Computed values

compound	symmetry	method	result
Li3PdF6	R-3, #148	r2SCAN meta-GGA	hole mass parallel to the c-axis 46 m₀
CsK2Bi2Br9	P321, #150	r2SCAN+rVV10	effective hole mass parallel to the ab plane 2.7 m₀; hole mass parallel to the c-axis 0.50 m₀
FrRbAt2	R-3m, #166	r2SCAN+rVV10	effective hole mass parallel to the ab plane 2.3 m₀; hole mass parallel to the c-axis 2.4 m₀
C6H5BF2O2	P2_1/c, #14	r2SCAN+rVV10	mh* (∥ b) 1.9 m₀; hole eff. mass (a direction) 4.8 m₀
Cs3TiOF5	I4mm, #107	r2SCAN meta-GGA	effective hole mass parallel to the ab plane 16 m₀; hole mass parallel to the c-axis 1.5 m₀
Li5BSe4	Pmmn, #59	r2SCAN meta-GGA	hole eff. mass (a direction) 0.52 m₀; mh* (∥ b) 4.6 m₀; hole mass parallel to the c-axis 5.0 m₀
Na3NiRh3S8	R-3m, #166	r2SCAN meta-GGA	effective hole mass parallel to the ab plane 3.0 m₀; hole mass parallel to the c-axis 1.7 m₀
BiCuF6	C2/m, #12	r2SCAN+rVV10	hole mass mh at 5 degrees from [10−1] 0.64 m₀; hole mass mh at 13 degrees from [101] 6.7 m₀; mh* (∥ b) 34 m₀